First-principles data

With HSE, we obtain for Ag2CdGeSeTe3 (Cm) a theoretical energy band gap of 0.57 eV.
Calculations on the (110) Mg4La2AuAg surface (Amm2) (t_film = 4.0 Å) with HSE yield a theoretical energy band gap of 0.00 eV.
With GGA-PBEsol, we obtain for AgCu3Al3 (R3m) a theoretical energy band gap of 0.00 eV.
Calculations on the (010) RaMg2S3 surface (Immm) (t_film = 7.8 Å) with HISS yield a theoretical energy band gap of 3.23 eV.
Calculations on EuPdGe3 (I4mm) with HSE yield a theoretical energy band gap of 0.00 eV.
With r²SCAN, we obtain for the (11-20) Pt2Cu3Al2 surface (R3m) (t_film = 4.1 Å) a theoretical energy band gap of 0.00 eV.
Calculations on the (11-20) ZnAlSbTe surface (R3m) (t_film = 4.3 Å) with HSE12 yield a theoretical energy band gap of 2.76 eV.
With HSE, we obtain for the (11-20) surface of Ti4C3O (R-3m) (7.6 Å film) a theoretical energy band gap of 0.00 eV.